First-principles data

## bixbyite In2O3 [Ia-3], Sc_In, charge +1, spin 1/2, on the In site with 6 O at a mean 2.19 Å, about C1 symmetry, nucleus: Sc with 6 O at 2.06 to 2.21 Å, part of the defect, 2.19 Å from the atom with the most spin
HSE06 results
remark: not checked against measurements
quadrupole coupling eQVzz/h of ⁴⁵Sc: -21.5 MHz
field-gradient asymmetry η: 0.63